First-principles data

NaSbN2 in R-3m, no. 166; r2SCAN; net spin moment: 0.00 μ_B/atom
AlZrNi2 in Fm-3m, no. 225; r2SCAN; formation energy from the elements: -0.61 eV atom⁻¹
ScCuCd in P-62m; PBEsol; formation energy from the elements: -0.26 eV atom⁻¹
TiCrAgS4 in P2/m, no. 10; r2SCAN+rVV10; electron effective mass m*: 0.46 m_e
GaPtGe in P4/nmm, no. 129; r2SCAN, from the optical spectrum; plasma frequency of the Drude term: 6.42 eV
VO(AsO4) in P4/n; r2SCAN; static relative permittivity: 13.7
GeSb2O6 in P312, no. 149; r2SCAN; volume per atom: 12.3 Å³/atom
AlTc2ReTh2 in Cmcm, no. 63; r2SCAN; logarithmic average phonon frequency ω_log in r2SCAN: 12.3 meV; λL (clean limit, r2SCAN): 77 nm; intrinsic coherence length ξ0: 57 nm; relative spread of the superconducting gap Δk across the Fermi surface in r2SCAN: 42 %; λ⟨ω²⟩ (r2SCAN): 173 meV²
W2Ag3Rb7O8 in Cm, no. 8; HSE06; calculated Eg (direct): 1.30 eV
LaKO2 in R-3m, no. 166; r2SCAN; electron effective mass m*: 0.85 m_e
ClO2F7 in C2, no. 5; r2SCAN+rVV10; formation energy from the elements: -0.47 eV atom⁻¹
CuBaGe in P-6m2, no. 187; r2SCAN; formation energy from the elements: -0.41 eV atom⁻¹